Calculated properties

When 1T-TaS2 (P-3m1) (at 2 GPa) is calculated with PBE+D3(BJ), the length of lattice vector a is 3.303 Å, the c lattice constant is 5.651 Å, the D_calc is 7.621 g/cm³, the avg. NN distance rNN is 2.458 Å, the d_min(S–first shell) is 2.458 Å and the maximum distance from S to its first-shell neighbors is 2.458 Å. When TaS2 (1T, P-3m1) at ambient pressure is measured, a = 3.365, c = 5.897 Å (subcell of a superstructure). When TaS2 (1s, P-3m1) at ambient pressure is measured, the density is 7.16 g/cm³ (x-ray).